Calculated properties

Crystal, Symmetry, System, Method, Result
Fe4CoRh, F-43m, -, HSE06, enthalpy of formation -0.1 eV/atom
LaNiSn2, Cmcm, -0.8% biaxial strain in the (001) plane, PET-OMat-S (machine-learned potential), strain-induced change in total energy 1.256 meV per atom; average in-plane stress (tensile positive) -1.061 GPa
W4IrPt3, Fmm2, -1.6% uniaxial strain parallel to [010], r2SCAN, electronic DOS in a window of about ±0.2 eV centered on the Fermi energy 0.482 states/eV per atom; strain-induced change in total energy 7.164 meV per atom; uniaxial stress (tension positive) -9.399 GPa
V3GaO8, Cm, non-spin-polarized, r2SCAN, atomic volume 11 Å³/atom
CaHfNb2O8, I-4m2, -, SCAN+rVV10, mh* (harmonic average over directions) 1.592 m0; median optical transition energy 8.436 eV
Hg2Zn5Se7, I-4m2, -, HSE06, calculated lowest direct band-gap energy E_dir 1.132 eV; mh* (harmonic average over directions) 0.304 m0
Sc3RhGaAl2SnGe, Imm2, -, PBEsol, atomic volume 18 Å³/atom
Ag9Cu3Sn4, Pm, "-4.5% biaxial strain parallel to (010), zero out-of-plane strain", LDA, calculated energy band gap 0.0 eV